Computed values

We ran optB88-vdW on a Zr3Pd2Al(101) slab (P4/mmm) (t_film = 11.7 Å) (remark: doubtful: it includes the strain energy of another functional's geometry) and found that its surface energy is 1.92 J/m².

When a Pd2B(010) slab (Pnnm) (t_film = 12.7 Å) is calculated with optB88-vdW (remark: doubtful: it includes the strain energy of another functional's geometry), the surface energy is 1.83 J/m².

We ran HSE06 hybrid DFT on a NbAu4Ag(110) slab (P4/mmm) (t_film = 8.1 Å) (remark: doubtful: it includes the strain energy of another functional's geometry) and found that its surface energy is 1.26 J/m².

When a ScPtGe(001) slab (Pnma) (t_film = 11.1 Å) is calculated with PET-OMat-S (machine-learned potential), the surface energy is 1.51 J/m².

When a Fe5Pt4Pd(101) slab (P4/mmm) (t_film = 10.6 Å) is calculated with HSE06 hybrid DFT (remark: doubtful: it includes the strain energy of another functional's geometry), the surface energy is 1.91 J/m².

When a CrZn4(110) slab (I4/m) (t_film = 8.4 Å) is calculated with HSE06 hybrid DFT (remark: doubtful: it includes the strain energy of another functional's geometry), the surface energy is 0.95 J/m².

We ran DFT (PBEsol) on a LiGaSi2O6(001) slab (C2/c) (t_film = 9.9 Å) and found that its surface energy is 1.37 J/m².

We ran DFT (PBEsol) on a FrK2NbO4(100) slab (I-42m) (t_film = 16.2 Å) (remark: doubtful: the cell isn't fully relaxed) and found that its surface energy is 0.34 J/m².

When a Pt2Cu3(110) slab (P42/m) (t_film = 8.2 Å) is calculated with MEAM (force field), the surface energy is 1.93 J/m².

When an ordered PbS0.5Se0.5(110) slab (P4/nmm) (t_film = 12.3 Å) is calculated with r2SCAN meta-GGA, the surface energy is 0.18 J/m².

We ran r2SCAN meta-GGA on a TiWN2(11-20) slab (P3m1) (t_film = 4.6 Å) and found that its surface energy is 1.38 J/m².

When a Li2NbVSe4(11-20) slab (P-6m2) (t_film = 3.4 Å) is calculated with DFT (PBEsol), the surface energy is 0.98 J/m².

We ran WC on a LaYAgZn(110) slab (P4mm) (t_film = 7.7 Å) (remark: doubtful: it includes the strain energy of another functional's geometry) and found that its surface energy is 1.20 J/m².

When the (001) surface of PdAu2Sn2 (C2/c) (6.6 Å film) is calculated with PET-OMat-S (machine-learned potential), the surface energy is 0.54 J/m².

When the (100) surface of WCrB (Immm) (7.6 Å film) is calculated with HISS (remark: doubtful: it includes the strain energy of another functional's geometry), the surface energy is 4.47 J/m².

When a Hf2S(11-20) slab (P-3m1) (t_film = 10.3 Å) is calculated with DFT (PBEsol), the surface energy is 1.97 J/m².

When a MnTiF6(001) slab (Fm-3m) (t_film = 4.0 Å) is calculated with DFT (PBEsol), the surface energy is 0.33 J/m².

We ran BEEF-vdW on a SrZnSn2(010) slab (P21/m) (t_film = 4.5 Å) (remark: doubtful: it includes the strain energy of another functional's geometry) and found that its surface energy is 0.52 J/m².

We ran r²SCAN+D3(BJ)-ATM+SOC on a Rb3LaCl6(010) slab (C2/m) (t_film = 8.0 Å) (remark: doubtful: it includes the strain energy of another functional's geometry) and found that its surface energy is 0.17 J/m².

When the (100) surface of NiAuSn2 (Pmmn) (5.8 Å film) is calculated with SevenNet-l3i5 (machine-learned potential), the surface energy is 0.58 J/m².

We ran DFT (PBEsol) on the (110) surface of RhCo4 (I4/mmm) (7.2 Å film) and found that its surface energy is 2.75 J/m².

We ran r²SCAN+SOC on a TiRhCuSn(110) slab (F-43m) (t_film = 4.4 Å) (remark: doubtful: it includes the strain energy of another functional's geometry) and found that its surface energy is 1.46 J/m².

We ran r2SCAN meta-GGA on the (11-20) surface of Sr2Ni3 (P-3m1) (8.1 Å film) and found that its surface energy is 0.98 J/m².

We ran r2SCAN meta-GGA on a ScAgGa(11-20) slab (P63/mmc) (t_film = 6.7 Å) and found that its surface energy is 1.48 J/m².

When a Sc2MnRh3(100) slab (Cmmm) (t_film = 6.5 Å) is calculated with HSE06 hybrid DFT (remark: doubtful: it includes the strain energy of another functional's geometry), the surface energy is 1.87 J/m².

We ran DFT (PBEsol) on a Rb2Sb2Al2O7(10-10) slab (P-3m1) (t_film = 14.8 Å) and found that its surface energy is 1.23 J/m².

When a PtNi3(100) slab (I4/mmm) (t_film = 3.6 Å) is calculated with HSE06 hybrid DFT (remark: doubtful: it includes the strain energy of another functional's geometry), the surface energy is 1.70 J/m².

We ran HISS on an ordered Ga0.5Al0.5As0.5Sb0.5(100) slab (Pmm2) (t_film = 18.8 Å) (remark: doubtful: it includes the strain energy of another functional's geometry) and found that its surface energy is 0.71 J/m².

We ran HSE06 hybrid DFT on the (110) surface of Mg4ZrAg5 (P4/mmm) (8.9 Å film) (remark: doubtful: it includes the strain energy of another functional's geometry) and found that its surface energy is 1.04 J/m².

We ran r2SCAN meta-GGA on the (10-10) surface of InSbSe2 (R-3m) (12.0 Å film) and found that its surface energy is 0.19 J/m².

We ran PET-OMAD-S (machine-learned potential) on a BaMoSbO6(11-20) slab (P312) (t_film = 8.1 Å) and found that its surface energy is 0.42 J/m².

We ran PET-OMat-S (machine-learned potential) on a Mn3Ge(10-11) slab (P63/mmc) (t_film = 12.0 Å) and found that its surface energy is 1.93 J/m².